First-principles data

## hafnon (HfSiO4), V(Si) defect, charge -1, spin 1/2, about C1 symmetry, nucleus: Hf with 8 O at 1.97 to 2.40 Å, 3.2 Å from the atom with the most spin
DD-PBE0 on HSE06 geometries results
remark: the isotropic part lacks core polarization
isotropic ¹⁷⁷Hf hyperfine coupling a: -5.29 MHz
axial ¹⁷⁷Hf hyperfine coupling b (A∥ = a + 2b): -0.22 MHz

## a free-standing (001) film of 6 cation layers cut from polar orthorhombic (Pca21) Hf0.5Zr0.5O2, polar axis c, Hf and Zr in alternate planes, bare, faces named by its polarization as cut
r2SCAN+rVV10 results
remark: this method missed its lab check; the film left that phase as it relaxed, and what it became depends on the search
change from the bulk in the spacing between cation layers 1 and 2 (counted from the polarization's positive face): 7.5 %
change from the bulk in the spacing between cation layers 2 and 3 (counted from the polarization's positive face): 4.1 %
change from the bulk in the spacing between cation layers 3 and 4 (counted from the polarization's positive face): 4.7 %
change from the bulk in the spacing between cation layers 4 and 5 (counted from the polarization's positive face): 4.8 %
change from the bulk in the spacing between cation layers 5 and 6 (counted from the polarization's positive face): 5.1 %

## MoCl2 adsorbed on the Si-terminated (10-11) surface of hexagonal MoSi2
rev-vdW-DF2 results
remark: a bond is so stretched that an adsorbate may be little more than its pieces; some starts fell apart, so it may be short-lived
net Bader charge on the adsorbate: -0.76 e
work function change on adsorption (one adsorbate per 1.07 nm²): 0.21 eV
highest harmonic wavenumber of the adsorbate: 382 cm-1

## low-density a-InGaZnO4 model with ρ = 5.24 g·cm⁻³, Zn atom (bonded to 4 O; 3.08 Å from the defect) at an O vacancy holding one H (charge +1; as H on metal; the missing O was bonded to 2 Ga and 1 Zn; nearest metals Ga at 1.8 Å, Ga at 1.9 Å, Zn at 2.6 Å, Zn at 3.0 Å and Zn at 3.2 Å)
HSE06 on r2SCAN geometries results
remark: such values missed their lab check; a learned potential made the glass
quadrupole coupling C_Q of ⁶⁷Zn: 28.1 MHz

## gas-phase reaction Rh(EtCp)(chd) + H2 → RhH(chd) + EtCpH, chd: 1,3-cyclohexadiene
transition-state theory on r2SCAN-D4//PBE0-D3(BJ) results
remark: not checked against measurements; the saddle lies below the separated products; oxidative addition wasn't searched
log10 of the rate per molecule in s⁻¹ under 100 Pa of the co-reactant (200 °C): -15.5
log10 of the rate per molecule in s⁻¹ under 100 Pa of the co-reactant (300 °C): -10.9
log10 of the rate per molecule in s⁻¹ under 100 Pa of the co-reactant (400 °C): -8.6

## amorphous Ta2O5 with 4.7 OH/nm², reaction O-H* + Ru(EtCp)2 → O-Ru(EtCp)* + EtCpH (Ru(EtCp)2 = bis(ethylcyclopentadienyl)ruthenium) at a full inhibitor layer of bis(dimethylamino)dimethylsilane (bound by SiMe2(NMe2)2 + H* → SiC4H12N* + C2H7N; 3.1 per nm²), less one molecule per cell,, in-plane cell area 1.27 nm²
ωB97M-V//r2SCAN+rVV10 results
remark: not checked against measurements; one patch of a glass that a learned potential made; the slab has a lower form
reaction energy (from the separated reactants to the adsorbed products): 0.64 eV
reaction energy (from the separated reactants to the separated products): 1.98 eV

## clean Si(001)-(2×1) apart from the reaction site, reaction SiH2* → SiH* + H* (decomposition of an adsorbed fragment; the group's H moves to a surface Si atom that is two bonds from its site) bridging the two atoms of one dimer (Ge and Ge), in-plane supercell area 2.36 nm²
r2SCAN+rVV10 results
remark: the path was followed in a higher electronic state
length of the new H-Si bond in the product: 1.49 Å

## reaction of RhCl3 with CH3OH to form Rh(CH3O)Cl2 and HCl in the gas phase
r2SCAN-D4//ωB97X-D3(BJ) results
remark: the same calculation in ωB97M-V missed its lab check on transition metals' reaction enthalpies; a ground state's spin is unsure
reaction enthalpy at 298 K: -0.3 kJ/mol

## β-Si3N4(0001) with a mixed termination of 6.0 OH nm⁻² and 6.0 NH nm⁻², etch step (*N)SiF3 + HF(g) + NH3(g) → *NH + NH3(g) + SiF4(g) (HF breaking the last Si-N back bond, with NH3 as the proton's relay; once the site has reacted with 2 HF), A_cell = 1.50 nm²
HSE06-D3(BJ)//r2SCAN+rVV10 with a ωB97M-V cluster correction results
remark: r2SCAN+rVV10 missed its lab check on barriers; a lower adsorbed state, with the proton already passed, may exist; a proton is already shared or passed in the adsorbed state; the surface is metastable, as it has a lower form
activation barrier (from the adsorbed state): 1.28 eV

## dissociative (e,2e) reaction of gas-phase GeFI2 leading to neutral GeI2 and the F⁺ ion
CCSD(T)//ωB97X-D3(BJ) results
remark: not checked against measurements
thermochemical threshold energy at 0 K: 20.77 eV

## TiCl2* + H* → TiCl* + HCl* on Si-terminated C54-TiSi2(111)
optB88-vdW//rev-vdW-DF2 results
remark: the same calculation in rev-vdW-DF2 missed its lab check
activation barrier from the separately adsorbed reactants: 1.48 eV

## aqueous TaO(OH)2-OTaO(OH)2 + H2O2 reaction (Ta–O cleaved, etchant O–O bond preserved, Ta2O5 cluster model), 3 extra explicit H2O, [etchant] = 1 M, incoming ligand coordinates to the metal first
ωB97M-V/C-PCM//B3LYP-D4 results
remark: this method missed its lab check; the change with temperature is unreliable; the metal has fewer neighbors than in many solids, so may react far more easily than its film; the metal may hold too few waters; ωB97M-V's barriers on metals are below measured ones; forms with a further bridge, which can be much lower, were left out
log10 of the Eyring rate per bond in s⁻¹ (80 °C, 1 mol/L of etchant): 2.8